Simulation summary

Crystal & Space group & Case & Theory & Result \\
\hline
ZnCl$_2$ & - & 2D slab, same cell size and shape as NiCl$_2$ & PBE & ionization potential (IP) 7.68 eV \\
WMoSe$_6$ & #123 & - & PET-OMAD-S (machine-learned potential) & elastic constant C$_{44}$ 10.42 GPa; polycrystalline Poisson's ratio ν (Hill average) 0.359 \\